formula & space group & theory & DOS at EF [per eV per atom] \\
\hline
Y2ZnSnGe & Pmmn & r2SCAN & 0.24 \\
V2Ni3Ga & Cmmm & r2SCAN & 0.62 \\
Ag2InAl & Pmm2 & r2SCAN & 0.25 \\
MgNb2Co2 & P4/mbm & r2SCAN & 0.47 \\
SrIr4Zn8 & I4/mmm & r2SCAN & 0.35 \\
Dy2AuAl6Si4 & R-3m & r2SCAN & 0.21 \\
ScNiAs2 & P4/nmm & r2SCAN & 0.80 \\
C14 Laves phase KAu2 & P63/mmc & r2SCAN & 0.22 \\
Mn2PtAl & I-4m2 & r2SCAN & 0.44 \\
TiAgZn2 & Fm-3m & r2SCAN & 0.39 \\
Zr6Zn23 & Fm-3m & r2SCAN & 0.47 \\
Tl2PaPuS4 & P2/m & r²SCAN+rVV10 & 0.30 \\